Calculated properties

[OrbMol (a learned potential, on PBE0 structures)] formation of H₃C–SiH₂–SiH₃ from SiH₂ and H₃C–SiH₃ by insertion: barrier to insertion = 36.41 kJ mol⁻¹, ΔE_r = -213.19 kJ mol⁻¹, triplet energy of the inserting species relative to its singlet = 95.86 kJ mol⁻¹
[MP2 (PySCF)] formation of H₃Si–BCl–SiH₃ from BCl and H₃Si–SiH₃ by insertion: barrier to insertion = 54.89 kJ mol⁻¹, ΔE_r = -228.59 kJ mol⁻¹, triplet energy of the inserting species relative to its singlet = 217.95 kJ mol⁻¹
[CCSD(T) (PySCF, jul-cc-pV(D+d)Z)] formation of H₃C–Al(OH)–SiH₃ from Al(OH) and H₃C–SiH₃ by insertion: barrier to insertion = 196.44 kJ mol⁻¹, ΔE_r = -54.77 kJ mol⁻¹, triplet energy of the inserting species relative to its singlet = 287.70 kJ mol⁻¹
[OrbMol (a learned potential, on PBE0 structures)] formation of H₃C–CF(OH)–SiH₃ from CF(OH) and H₃C–SiH₃ by insertion: barrier to insertion = 111.27 kJ mol⁻¹, ΔE_r = -165.56 kJ mol⁻¹, triplet energy of the inserting species relative to its singlet = 247.77 kJ mol⁻¹
[CCSD(T) at the basis limit] formation of H₃C–SiH(SiH₃)–SiH₃ from SiH(SiH₃) and H₃C–SiH₃ by insertion: barrier to insertion = 38.93 kJ mol⁻¹, ΔE_r = -223.09 kJ mol⁻¹, triplet energy of the inserting species relative to its singlet = 64.17 kJ mol⁻¹
[CCSD(T) at the basis limit] formation of H₃Si–Ga(SH)–GeH₃ from Ga(SH) and H₃Si–GeH₃ by insertion: barrier to insertion = 119.96 kJ mol⁻¹, ΔE_r = -60.61 kJ mol⁻¹
[OrbMol (a learned potential, on PBE0 structures)] the insertion of Al(NH2) into H3C-SiH3: barrier to insertion = 160.59 kJ mol⁻¹, ΔE_r = -87.18 kJ mol⁻¹, triplet energy of the inserting species relative to its singlet = 130.87 kJ mol⁻¹
[OrbMol (a learned potential, on PBE0 structures)] formation of H₃Si–SiHF–SiH₂OH from SiHF and H₃Si–SiH₂OH by insertion: barrier to insertion = 7.14 kJ mol⁻¹, ΔE_r = -168.70 kJ mol⁻¹, triplet energy of the inserting species relative to its singlet = 179.26 kJ mol⁻¹